Computed values

wet-etch reaction in which liquid water breaks the Si-Si bond of silicon modeled as a Si(SiH3)2(OH)-SiH3 cluster, 6 further explicit waters, in pure water, an alternative to the lowest path found, associative path | ωB97M-V/SMD//B3LYP-D4 (remark: this method missed its lab check) | Gibbs energy barrier at 25 °C (largest rise from the reactants or any minimum reached first): 102.7 kJ/mol
amorphous oxide of In and Ga in the atomic ratio 3:1, O atom (bonded to 3 In and 1 Ga; 3.91 Å from the defect) at an O vacancy (charge +2; the missing O was bonded to 4 In and 1 Ga; nearest metals Ga at 2.2 Å, In at 2.2 Å, In at 2.4 Å, In at 2.5 Å and In at 2.6 Å) | DFT-r2SCAN (remark: not checked against measurements; a learned potential made the glass; includes a lasting rearrangement of the glass; without the cell's charged background, about 0.2 eV higher per unit of positive charge; with the core hole its sign may differ) | initial-state O 1s binding-energy shift (relative to its element's mean in the defect-free film): 0.45 eV | initial-state O 1s binding-energy shift (relative to the same atom without the defect): -0.09 eV
Si3Ge (space group P-4m2) in which Al replaces 3.12% of the Ge atoms (3.8×10²⁰ cm⁻³), ordered alloy, periodic array of neutral dopants, at the undoped r2SCAN lattice, no spin-orbit coupling | TASK on r²SCAN geometries (remark: the same calculation in HSE06 missed its lab check) | optical effective mass (undoped host with as many holes in rigid bands): 0.295 m_e | unscreened plasma energy (undoped host with as many holes in rigid bands): 1.33 eV
ditantalum nitride (Ta2N) in P-31m, r2SCAN structure | r²SCAN with spin–orbit coupling | ballistic conductance per area (across the (0001) plane): 0.625 ×10¹⁵ S/m² | ballistic conductance per area (across the (10-10) plane): 0.351 ×10¹⁵ S/m² | ballistic conductance per area (across the (11-20) plane): 0.363 ×10¹⁵ S/m² | ballistic conductance per area (across the (10-11) plane): 0.487 ×10¹⁵ S/m²
MoCl4* + AlH2* → AlH2Cl* + MoCl3* on Mo(110) | harmonic transition-state theory on optB88-vdW//rev-vdW-DF2 (remark: the same calculation in rev-vdW-DF2 missed its lab check on barriers; only an estimate, as no saddle converged) | log10 of the forward rate constant in s⁻¹ (200 °C, per site at unit coverages): 3.7 | log10 of the forward rate constant in s⁻¹ (300 °C, per site at unit coverages): 5.0 | log10 of the forward rate constant in s⁻¹ (400 °C, per site at unit coverages): 6.0 | log10 of the backward rate constant in s⁻¹ (300 °C, per site at unit coverages): 8.9
gaseous CrO2(NH2)2, name: diamidodioxochromium | ωB97M-V without VV10//ωB97X-D3(BJ) (remark: a structure keeps a stray imaginary mode) | dipole moment: 2.50 D
zinc-blende InP in F-43m, vacancy of In, charge -2, spin 1/2, about C3v symmetry, nucleus: In with 4 P at 2.51 to 2.59 Å, 4.9 Å from the atom with the most spin, mean of 6 alike | DD-PBE0 on HSE06 geometries | net spin on the atom (in its Voronoi cell): 0.000 electrons
α-cristobalite SiO2(101) surface with 4.9 single silanol groups per nm², band of the O-H stretch of weakly hydrogen-bonded OH bonded to Si (the lower in wavenumber of 2 such; one mode per cell) at the reacting site before the step Hf-O-H* + HfCl4 → Hf-O-HfCl3* + HCl (earlier: HfCl4 binds at O-H and loses Cl as HCl, then H2O replaces the grafted group's Cl with OH, releasing HCl (three times)), 1.6 nm² cell | rev-vdW-DF2 (remark: not checked against measurements) | infrared intensity (per cell, field normal to the surface): 15 km/mol
Sn-substituted ZrO2 with the tetragonal P42/nmc structure and an Sn cation fraction of 12.5%, stress-free, one quasi-random Zr28Sn4O64 cell | DFT-PBEsol (remark: the same calculation in r2SCAN+rVV10 missed its lab check; functionals disagree widely) | mean static permittivity (at fixed strain): 60.4 | lowest principal static permittivity (at fixed strain): 19.8 | middle principal static permittivity (at fixed strain): 73.1 | highest principal static permittivity (at fixed strain): 88.3
one Cu atom on defective free-standing monolayer 1H-MoS2 (a single V_S in the upper face) under 6% biaxial tension, where it lands from below | r²SCAN+rVV10 | Bader charge of Cu: 0.57 e | Hirshfeld moment of Cu: 0.02 μB | net spin moment: 1 μB | shortest Cu-S distance: 2.25 Å | shortest Cu-Mo distance: 2.57 Å
gas-phase dissociation HfCl4(SMe2) → HfCl3(SMe2) + Cl | ωB97M-V//ωB97X-D3(BJ) (remark: not checked against measurements) | bond dissociation energy at 0 K: 5.14 eV
substitutional Zr on one Si site 4.4 Å below the Si-terminated (112) surface of tetragonal MoSi2 | RPBE on rescaled rev-vdW-DF2 geometries (remark: the same calculation in rev-vdW-DF2 missed its lab check on pure metals) | substitution energy (Zr taken from solid Zr, Si returned to solid Si): 1.31 eV
p(2×2)-O/Ir(111) (0.25 ML, fcc hollow), surface O atom (bonded to Ir, and to Mo of the adsorbate; 0.8 Å above the adsorbate-free surface's top heavy atom) beside intact adsorbed MoO2Cl2, coverage 0.98 per nm² | r²SCAN+rVV10 (remark: a bond of the surface opens) | bond length O-Ir: 2.01 Å | bond length O-Mo (to the adsorbate): 1.81 Å
rearranged fluorinated (10-10)-oriented wurtzite ZnO surface with F, after adsorption of 4.5 × 10¹⁴ HF molecules/cm², reaction HF(g) → HF(surface, split or whole), 1.34 nm² cell | r²SCAN+rVV10 (remark: not checked against measurements; a rebuilt layer, which a real surface needn't reach) | mean reaction energy (from zero up to this coverage): -1.32 eV | mean reaction energy (from 3.0 per nm² up to this coverage): -1.24 eV
clean (110)-oriented NiAl surface, Si atom (bonded to 4 O, and to Ni of the surface) of intact adsorbed Si(OEt)4, coverage 1.08 per nm² | r²SCAN on r²SCAN+rVV10 geometries (remark: partly dissociated, with a bond stretched by over 18%) | Bader charge of Si (ground state): 2.43 e | Bader charge of Si (with the core hole, counting its charge): 2.09 e | adsorbate's gain of Bader electrons with the core hole (which overstates the charge transfer): 0.96
gas-phase dissociative ionization e⁻ + Ga(hfac) → Ga + hfac⁺ (rearranged) + 2 e⁻, hfac: hexafluoroacetylacetonato | PBE0-D3(BJ)//ωB97X-D3(BJ) (remark: not checked against measurements) | thermochemical threshold energy at 0 K: 14.60 eV
otherwise unpassivated Si(001)-(2×1) with Ge in the topmost layer, reaction SiH2CH3* → SiH(CH3)* + H* (decomposition of an adsorbed fragment; the group's H moves to a surface Ge atom that is three or more bonds from its site, and its Si atom bonds to a surface Ge atom that is two bonds from its site) at the two atoms of one dimer (Ge-SiH2CH3 and Ge-H), 2.36 nm² cell | r²SCAN+rVV10 (remark: not checked against measurements) | reaction energy (to the product, at the best site found): -0.30 eV
α-quartz germanium dioxide, boron dopant on an oxygen site, with the pure elements as reservoirs | rev-vdW-DF2 with HSE06 band edges (remark: not checked against measurements) | formation energy with Fermi level in mid gap: 1.92 eV | most stable charge with Fermi level in mid gap: 1 e
Si(001)-(2×1) slab with the remaining surface sites passivated by hydrogen, band of the Si-H stretch of SiH bonded to B and two Si (one mode per cell) at the reacting site after the step BH3(g) → BH2* + H* (at the two atoms of one dimer (bare Si and bare Ge)), 2.4 nm² cell | r²SCAN+rVV10 (remark: the product may have lower forms) | harmonic wavenumber: 2111 cm-1 | anharmonic wavenumber (Morse estimate): 2029 cm-1 | harmonic wavenumber with D in place of H: 1518 cm-1
gas-phase reaction Sc(NiPr2)3 → ScH(NiPr2)2 + iPrN=CMe2 | transition-state theory on PBE0-D3(BJ) (remark: not checked against measurements; the saddle lies below the separated products) | log10 of the high-pressure rate constant in s⁻¹ (200 °C): 1.7 | log10 of the high-pressure rate constant in s⁻¹ (300 °C): 4.7 | log10 of the high-pressure rate constant in s⁻¹ (400 °C): 6.0
gas-phase dissociative electron attachment e⁻ + TiCpMe2 → TiCpMe⁻ + CH3 | PBE0-D3(BJ)//ωB97X-D3(BJ) (remark: not checked against measurements; a ground state's spin is unsure) | thermochemical threshold energy at 0 K: 2.10 eV
beta-gallium oxide, carbon in an interstitial position, charge +4, Cs symmetry, local vibrational mode: the 2nd highest of 4 found about its light atoms | DFT-r2SCAN (remark: further local modes may be missing) | share of the mode's kinetic energy (on the defect's C): 0.72 | share of the mode's kinetic energy (on an O 1.30 Å from the defect's C): 0.14 | share of the mode's kinetic energy (on an O 1.29 Å from the defect's C): 0.13
BH3 adsorbed on Ru(0001), with a full layer of H in fcc hollows, coverage 0.99 per nm², intact | rev-vdW-DF2 (remark: not checked against measurements; counts from the monomer, though the vapour can be largely dimers; a bond of the surface opens) | adsorption energy (negative if bound): -1.49 eV
additional sodium atom in an a-C:H matrix with 36 atomic percent hydrogen, mean over cells' lowest sites | HSE06 on r²SCAN geometries (remark: not checked against measurements; the glass is a bond-switching model) | transition level above valence band (+1/0): 2.07 eV